Interstitial F in W (Im-3m) (under 1 bar of F2, if no compound forms) was studied in RPBE on rescaled r2SCAN geometries (remark: not checked against measurements), where its log10 of the fluorine solubility (atoms per host atom) at 100 °C equals -49.3, its log10 of the fluorine solubility (atoms per host atom) at 400 °C equals -29.1 and its log10 of the fluorine solubility (atoms per host atom) at 800 °C equals -19.7.
Within r²SCAN, Si3Ge (P-4m2) with Bi on 4.17% of the Si sites (1.5×10²¹ cm⁻³) (ordered alloy, periodic array of neutral dopants, site beside 2 Si and 2 Ge, at the undoped r2SCAN lattice, site symmetry mm2) (remark: not checked against measurements; another form is close in energy, and other methods may prefer it) is found to have a SOC-induced change in E_F − E_CBM (undoped host, rigid-band approximation, same electron concentration) of 0.000 eV.
[Au(C₃H₄N₂)(H₂O)]⁺ in aqueous solution (linear, singlet, ligand bound by 1 ring N, protonated at ring N; ligand, in any protonation state: pyrazole) was studied in ωB97M-V/SMD//B3LYP-D4 with no outer waters, where its HOMO energy equals -9.859 eV, its E(LUMO) (may correspond to a diffuse state) equals 0.656 eV, its ΔG_solv (implicit solvent) equals -251.7 kJ/mol and its dipole moment about the center of mass equals 3.94 D.
the electron-attachment-induced fragmentation of vapor-phase SiCl(OH)₃ into Si(OH)₃⁻ and neutral Cl was studied in B2GP-PLYP-D3(BJ)//ωB97X-D3(BJ) (remark: not checked against measurements), where its minimum energy thermochemically required for the reaction at 0 K equals 3.76 eV.